breakdown of Mo(PF2)(PF3)2 already adsorbed on molybdenum (110) into Mo(PF3)2* and PF2* | rev-vdW-DF2 | Mo-P distance in the transition state (breaking bond) 2.92 Å | magnitude of the transition state's imaginary frequency (rigid slab) 85 cm-1 | net Bader charge on the adsorbate in the transition state -1.05 e | zero-point correction to the forward barrier -0.01 eV
a-Ga2O3, O atom (bonded to 3 Ga; 3.04 Å from the defect) at an O vacancy holding one H (charge +1; as H on metal; the missing O was bonded to 3 Ga; nearest metals Ga at 1.8 Å, Ga at 1.9 Å, Ga at 2.4 Å, Ga at 3.3 Å and Ga at 3.6 Å) | HSE06 on r2SCAN geometries (remark: such values missed their lab check; a learned potential made the glass) | quadrupole coupling C_Q of ¹⁷O 6.36 MHz